Calculated properties

| Compound | Symmetry | Case | Method | Result |
|---|---|---|---|---|
| GeScSb3S7 | P3m1, #156 | -2% axial strain in the [0001] direction | rVV10 | ΔE vs. the undeformed cell 1.443 meV per atom; uniaxial stress (+ tensile, − compressive) -0.970 GPa |
| Ba2ScNbO6 | P4/mmm | on the lattice of Ba2YNbO6 | PBE | mean distance to the closest neighbouring atom 2.239 Å; average distance from the Sc site to its 6 nearest neighbors 2.193 Å |